Computed values

PBE+D3(BJ) run on hexagonal ordered In0.5Ga0.5Se (P-6m2) finished: volume = 26.7 Å³/atom
HSE06@PBE run on trigonal In2Ga2SSe3 (P3m1), +0.5% uniaxial strain parallel to [1-100] finished: calculated band gap = 0.98 eV
CHGNet 0.3.0 (machine-learned potential) run on cubic BaTaO3 (Pm-3m) finished: shear modulus (Hill average) = 45.52 GPa, Young's modulus (Hill average) = 123.4 GPa, elastic constant C11 = 224.0 GPa, elastic constant C12 = 100.8 GPa, elastic constant C44 = 37.10 GPa, Poisson's ratio (Hill average) = 0.355
PBEsol run on Cu3TaSe3S (R3m) finished: calculated smallest direct gap = 2.039 eV
PBE run on rhombohedral Li2CdSnSi2 (R3m) finished: formation energy = -0.05 eV/atom
PBE run on rhombohedral SrSnS3 (R3m), at 2 gigapascals finished: volume = 23.7 Å³/atom
PET-OMat-S (machine-learned potential) run on orthorhombic RuRhCo2 (Cmmm), (001) in-plane biaxial strain of +0.8% finished: energy relative to the unstrained cell = 1.938 meV/atom, mean in-plane stress, positive in tension = 3.079 GPa
LDA run on In4Se3S (P3m1) finished: elastic constant C13 = 18.05 GPa, elastic constant C33 = 49.11 GPa, elastic constant C44 = 11.29 GPa
PBEsol run on tetragonal ScLuAl2O6 (I-42m) finished: density = 6.419 g/cm³, mean distance to the nearest neighbour = 1.929 Å, lattice constant a = 5.129 Å, lattice constant c = 7.274 Å, mean distance from the Sc site to its 12 nearest neighbours = 2.580 Å
GW (G0W0 from PBE) run on trigonal InGaAlP3 (P3m1), -0.75% uniaxial strain parallel to [1-100] finished: calculated smallest direct gap = 1.629 eV
PBE run on tetragonal Lu5Fe15C4 (P4/mmm) finished: net magnetic moment = 0.78 μB/atom
PBE run on rhombohedral ordered Sn1.5Ge1.5As4 (R3) (remark: without LO-TO splitting) finished: highest zone-center phonon frequency = 243 cm-1
rev-vdW-DF2 run on trigonal Sc2Ge2Te5 (P-3m1), -2.4% uniaxial strain parallel to [0001] finished: calculated band gap = 0.63 eV
r2SCAN run on monoclinic ordered Hf0.25Ti0.75O2 (P2/c), ordered, space group P2/c, 50% unlike pairs (remark: doubtful: it includes the strain energy of another functional's geometry) finished: formation energy = -3.49 eV/atom
HSE06@PBE run on Ba3ZnP2S (P4/mmm) finished: calculated band gap = 0.99 eV
PBEsol run on orthorhombic ordered Zr0.5Hf0.5O2 (Cmmm) finished: formation energy = -3.56 eV/atom